Calculations on a free-standing wire, 0.63 nm across and running along [111], of TiN [Fm-3m] (longitudinal transport at 300 K, one 24-atom Ti12N12 unit per period) with RPBE on rescaled r2SCAN geometries (remark: not checked against measurements) yield a conductance in the ballistic limit (Fermi energy shifted by -0.2 eV) of 2.34 G₀, a conductance in the ballistic limit (Fermi energy shifted by -0.1 eV) of 3.12 G₀, a conductance in the ballistic limit (Fermi energy shifted by +0.1 eV) of 2.22 G₀ and a conductance in the ballistic limit (Fermi energy shifted by +0.2 eV) of 1.90 G₀.
With r2SCAN on r2SCAN+rVV10 geometries, we obtain for one H2O molecule in a-Si2N2O (most stable site in a single supercell, center 2.05 Å from the nearest unperturbed host atom, shortest guest–host distance d(O–Si) = 1.91 Å) (remark: not checked against measurements; a learned potential made the glass; for the intact gas, which may also react with the glass) a gas insertion energy E_ins (w.r.t. the free gas, negative for binding) of -0.43 eV.